When BiTlSeTe (P-6m2) is calculated with PET-OMat-S (machine-learned potential), the lowest optical phonon at the zone centre (negative if imaginary) is 22.39 cm⁻¹.